{"compound": "(01-12)-oriented ZrTa2C3 surface", "space_group": "P-3m1, no. 164", "method": "r²SCAN", "electron work function [eV]": 3.36}
{"compound": "(001)-oriented Y2Zr3Si4 surface", "space_group": "P2_1/c, no. 14", "method": "r²SCAN", "γ_surf [J/m²]": 1.71}